compound & case & method & remark & O 1s BE (vs. E_vac of the adsorbate-free surface, one-point calibration to experiment) [eV] & ΔEB(O 1s) relative to the substrate line [eV] \\
\hline
am-HfO2 with a surface OH concentration of 6.7 per nm² & surface O atom (bonded to 2 Hf, and to Hf of the adsorbate; 2.0 Å below the adsorbate-free surface's top heavy atom) beside the adsorbed product of the step O-H* + O-HfCl3* → (O)2HfCl2* + HCl (earlier: HfCl4 binds at O-H and loses Cl as HCl), coverage 0.84 per nm² & HSE06 ΔSCF on r²SCAN+rVV10 geometries & its lab check passed, but had no case like this; one small patch, and a learned potential made the glass; the product may have lower forms & 534.49 & 0.14 \\
amorphous SiO2 surface at a coverage of 4.1 F atoms per nm² & O atom (bonded to P, and to Si of the surface) of intact adsorbed BuPO3H2, coverage 0.69 per nm² & HSE06 ΔSCF on r²SCAN+rVV10 geometries & its lab check passed, but had no case like this; one small patch, and a learned potential made the glass; the surface is metastable, as it has a lower form & 539.36 & 0.56 \\